ferroelectric LiTaO3 (R3c, no. 161), copper interstitial, each chemical potential set to the energy per atom of the pure element / rev-vdW-DF2 with HSE06 band edges (remark: a lower state may be missing; the guest may have taken a host atom's site; not checked against measurements) / defect formation energy with E_F halfway between the VBM and CBM 1.42 eV / lowest-formation-energy charge state at midgap 1 e
ordered Mg0.75Cd0.25Te (P-43m, no. 215), cobalt replacing magnesium, ordered structure, atoms exchanged with the bulk elements / r2SCAN+rVV10 with HSE06 band edges (remark: not checked against measurements) / defect formation energy with E_F halfway between the VBM and CBM 2.33 eV / lowest-formation-energy charge state at midgap 0.00 e
α-quartz GeO2 (P3121, no. 152), nickel replacing germanium, each chemical potential set to the energy per atom of the pure element / r2SCAN with HSE06 band edges (remark: not checked against measurements) / defect formation energy with E_F halfway between the VBM and CBM 4.71 eV / lowest-formation-energy charge state at midgap -1 e
rhombohedral Bi2Se3 (R-3m, no. 166), lithium interstitial, each chemical potential set to the energy per atom of the pure element / HSE (remark: a lower state may be missing; not checked against measurements) / defect formation energy with E_F halfway between the VBM and CBM -1.86 eV / lowest-formation-energy charge state at midgap 1 e / defect formation energy of the +1 charge state for E_F at the valence band edge -2.28 eV